{"formula": "Pb2CdSeTe2", "sg": "I4/mmm", "xc": "r2SCAN", "lattice constant a [Å]": 4.552, "lattice constant c [Å]": 18.39, "density [g/cm³]": 7.507, "mean distance to the nearest neighbour [Å]": 2.862}
{"formula": "CO2", "sg": "Pa-3", "xc": "DSH", "calculated band gap [eV]": 12.32}